Simulation summary

1. the reaction [CH3][N]1[SiH]2[N]([CH3])[C]12[CH3]* → cyclo[C(CH3)N(CH3)SiHN(CH3)]* on Ni/Si-terminated NiSi(010) (axes b < a < c): RPBE//rev-vdW-DF2 (remark: not checked against measurements; a pose with a barely broken bond is lower) ΔE of reaction with adsorbates at infinite separation 0.01 eV
2. the reaction CH3CCHC(CH2)O* → CH2C(O)CHC* + CH3* on Al-terminated Ni2Al3(10-11): optB88-vdW//rev-vdW-DF2 (remark: not checked against measurements) ΔE of reaction with adsorbates at infinite separation -0.93 eV
3. splitting of Ir(C2H4)* into Ir* and C2H4* on Al/Ir-terminated IrAl(110) precovered by 5.9 AlCl per square nanometre, 1.02 nm² cell: optB88-vdW//rev-vdW-DF2 (remark: this method puts whole depositions too far uphill; an adsorbed state may be short-lived) ΔE of reaction with adsorbates at infinite separation 0.60 eV
4. surface reaction TiCl2* + H* ⟶ TiCl* + HCl* on the Si/Ti-terminated Ti5Si3(0001) slab: r²SCAN+rVV10//rev-vdW-DF2 (remark: this method puts whole depositions too far uphill; run without spin, with rev-vdW-DF2's change with spin added; the program warned about an electronic state) ΔE of reaction with adsorbates at infinite separation 3.38 eV
5. (10-10) face of β-Si3N4 bearing 4.5 NH2 and 4.5 NH per 100 Å², reaction N-H* + WF6 → N-WF5* + HF (first ligand exchange), 1.32 nm² cell: RPBE//r²SCAN+rVV10 (remark: not checked against measurements; other bonds change too) reaction energy from separated reactants to separated products -0.06 eV, ΔE (separated reactants → adsorbed products, before desorption) -0.31 eV, energy change on desorption of the product molecule (adsorbed → gas) 0.25 eV
6. the reaction Mo(C6H6)2* + O* → Mo(cyclo[CCHCHCHCHCH])(C6H6)* + OH* on Mo(321): r²SCAN+rVV10//rev-vdW-DF2 (remark: this method puts whole depositions too far uphill; an adsorbate's ring lies on the surface, and has nearly left its metal) ΔE of reaction with adsorbates at infinite separation 0.01 eV
7. Al–F bond scission in adsorbed Al(N(CH3)2)F on Al-terminated D023-ZrAl3(110), giving Al(N(CH3)2)* + F*: RPBE//rev-vdW-DF2 (remark: this method puts whole depositions too far uphill) ΔE of reaction with adsorbates at infinite separation 0.50 eV
8. Ta(CH3O)2(NH3)* dissociation to Ta(CH3O)2(NH2)* + H* over ε-TaN(10-11) with N termination: RPBE//rev-vdW-DF2 (remark: this method puts whole depositions too far uphill) ΔE of reaction with adsorbates at infinite separation -1.20 eV
9. a-Al3O3N, reaction Al-N + HCl → Al-Cl + H-N of one molecule with one Al-N bond, at one 1.97 Å bond picked for a low transition state and for a low product, with the attacked Al bonded to 2 O and 2 N, and the leaving N to 4 Al at angles of 106°, 113° and 117° to the bond: PBE0-D3(BJ) on r²SCAN+rVV10 geometries (remark: the same calculation in r2SCAN+rVV10 missed its lab check on reaction energies; a learned potential made the glass; other bonds change too; the search is unsure in glasses with a metal; the molecule falls apart with no barrier; includes a lasting rearrangement of the glass) ΔE_rxn (vs. free molecule + empty glass, negative = favourable) -0.38 eV
10. bare Si0.5Ge0.5(100) in the p(2×2) buckled-dimer reconstruction, etch step (*Ge)(*GeBr)(*Si)SiBr → (*Ge)(*Si)SiBr2 + *Ge (Br moving from its neighbour; once the site has reacted with 1 Br2), 1.22 nm² cell: rev-vdW-DF2//r²SCAN+rVV10 (remark: not checked against measurements; one random arrangement of the alloy; other bonds change too) reaction energy (to the product, at the best site found) 2.05 eV
11. α-cristobalite SiO2(101) with 4.9 single silanols per nm², reaction O-AlMe(OiPr)* + OH → O-Al(OiPr)(CH2)* + H2O (hydrogen abstraction by a radical; following O-H* + AlMe2(OiPr) → O-AlMe(OiPr)* + CH4; the grafted Al is bonded to one O and one OH of the surface), 1.63 nm² cell: HSE06-D3(BJ)//r²SCAN+rVV10 (remark: not checked against measurements) reaction energy from separated reactants to separated products -0.76 eV, ΔE (separated reactants → adsorbed products, before desorption) -1.67 eV, energy change on desorption of the product molecule (adsorbed → gas) 0.92 eV
12. reaction Ni(CH2CHCH2)(Cp)* + H* → Ni(Cp)* + CH3CHCH2* on Al-terminated NiAl(100): rev-vdW-DF2 (remark: this method puts whole depositions too far uphill) ΔE of reaction with adsorbates at infinite separation -0.95 eV
13. surface reaction HCOOH_ads → HCO_ads + OH_ads on Ru(10-15) with an O precoverage of 8.9 × 10¹⁴ atoms/cm², 1.35 nm² cell: RPBE//rev-vdW-DF2 (remark: not checked against measurements; the layer rearranges into a higher form than its reference, and a lower one may exist; the search may have missed a lower arrangement of the layer) ΔE of reaction with adsorbates at infinite separation 0.40 eV
14. reaction Hf(N(CH3)2)Cp(NH)* + H* → HfCp(NH)* + HN(CH3)2* on Hf/N-terminated HfN(100): r²SCAN+rVV10//rev-vdW-DF2 (remark: this method puts whole depositions too far uphill) ΔE of reaction with adsorbates at infinite separation 1.43 eV
15. bare TiN film surface, (100) orientation, reaction AlMe2(OiPr) → AlMe(OiPr)* + Me* (dissociative adsorption), 1.16 nm² cell: RPBE//r²SCAN+rVV10 (remark: not checked against measurements; its electronic state is in doubt) reaction energy with the separated reactants as the zero of energy, to the product 1.07 eV
16. fluorinated α-Al2O3(1-102), with 8.2 terminal F and 8.2 bridging F per nm², etch step *AlF3 + *O + HF(g) + HF(g) → *AlF3-F + *O-H + HF(g), where F is shared with Al (HF splitting its H-F bond over AlF3 and O, with a second HF as the proton's relay), 1.22 nm² cell: r²SCAN+rVV10 (remark: not checked against measurements; the surface is metastable, as it has a lower form) reaction energy from the separated reactants to the separated products -1.56 eV